compound  case  functional  remark  result
perovskite SrTiO3:Nd,Al (3 Nd_Sr + 3 Al_Ti per 8 f.u.)  SQS, no configurational averaging, zero stress, space group: P1  GGA-PBEsol  not checked against measurements  ω_min of the optical phonons at Γ (40-atom cell, nonanalytic term excluded) 52 cm-1; frequency of the hardest optical Γ mode in the 40-atom cell with no LO-TO correction 805 cm-1
anatase TiO2 with 1 W for Ti and 2 N for O in 16 formula units  lowest arrangement found, stress-free, space group Pm  GGA-PBEsol  not checked against measurements  ω_min of the optical phonons at Γ (48-atom cell, nonanalytic term excluded) 64 cm-1; frequency of the hardest optical Γ mode in the 48-atom cell with no LO-TO correction 1039 cm-1
perovskite BaZrO3:Ga,F (1 Ga_Zr + 1 F_O per 8 f.u.)  energetically preferred among sampled configurations, mechanically free, P1 structure  GGA-PBEsol  not checked against measurements; its symmetry isn't settled  ω_min of the optical phonons at Γ (40-atom cell, nonanalytic term excluded) 15 cm-1; frequency of the hardest optical Γ mode in the 40-atom cell with no LO-TO correction 798 cm-1
LaLuO3 perovskite  film orientation (110), biaxial strain -2%, space group Pnma (No. 62)  GGA-PBEsol  not checked against measurements  ω_min of the optical phonons at Γ (20-atom cell, nonanalytic term excluded) 77 cm-1; frequency of the hardest optical Γ mode in the 20-atom cell with no LO-TO correction 648 cm-1
PbTiO3 perovskite  (110)-oriented film under +2% biaxial strain, space group P1  GGA-PBEsol  not checked against measurements  ω_min of the optical phonons at Γ (20-atom cell, nonanalytic term excluded) 27 cm-1; frequency of the hardest optical Γ mode in the 20-atom cell with no LO-TO correction 789 cm-1
Cd-alloyed SrHfO3 perovskite with 1 Cd on the Sr sublattice per 8 formula units  space group P-4m2, zero stress  GGA-PBEsol  not checked against measurements  ω_min of the optical phonons at Γ (40-atom cell, nonanalytic term excluded) 42 cm-1; frequency of the hardest optical Γ mode in the 40-atom cell with no LO-TO correction 811 cm-1
periodic (110) heterostructure of alternating B1-phase MgO and ZnO layers  fully relaxed P4/mmm cell, repeat of 1 + 1 cation layers  GGA-PBEsol  not checked against measurements  ω_min of the optical phonons at Γ (8-atom cell, nonanalytic term excluded) 144 cm-1; frequency of the hardest optical Γ mode in the 8-atom cell with no LO-TO correction 497 cm-1
rutile TiO2 with 1 Ti replaced by Pb and 2 interstitial hydrogen in a supercell of 16 formula units  energetically preferred among sampled configurations, mechanically free, P1 structure  GGA-PBEsol  not checked against measurements; the rutile cell can't hold a distortion that may lower it  ω_min of the optical phonons at Γ (50-atom cell, nonanalytic term excluded) 47 cm-1; frequency of the hardest optical Γ mode in the 50-atom cell with no LO-TO correction 3259 cm-1
rock-salt SrO with 1 Be for Sr in 16 formula units  stress-free, space group R3m  GGA-PBEsol  not checked against measurements  ω_min of the optical phonons at Γ (32-atom cell, nonanalytic term excluded) 82 cm-1; frequency of the hardest optical Γ mode in the 32-atom cell with no LO-TO correction 737 cm-1